An O atom (bonded to 2 Ga and 1 Zn; 2.97 Å from the defect) at interstitial H (charge -1; as a hydroxyl; nearest metals Ga at 2.4 Å, Zn at 2.6 Å, In at 2.6 Å, Ga at 3.0 Å and Ga at 3.1 Å) in low-density amorphous InGaZnO4 (4.75 g/cm³) was studied in HSE06 on r²SCAN geometries (remark: such values missed their lab check; a learned potential made the glass; metals trap two of the electrons, and in HSE06 such forms are almost never as stable as charge +1; includes a lasting rearrangement of the glass), where its ¹⁷O quadrupole coupling constant (C_Q) equals 5.01 MHz.